First-principles data

PBEsol gives KHf2N3 (space group P-3m1, no. 164) a bulk modulus of 143 GPa.

PBEsol predicts that Mg2Mn2S3Se (space group R3m, no. 160) (remark: not the ground state) has a lowest optical phonon at the zone centre (negative if imaginary) of 36.93 cm⁻¹.

r²SCAN predicts that Ni4AgSb (space group C2/m, no. 12) has a volume of 13.0 Å³ per atom.

HSE06 predicts that SnPb4SeTe4 (space group C2/m, no. 12) (+1% strain applied along the [001] axis) has a computed band gap of 0.70 eV.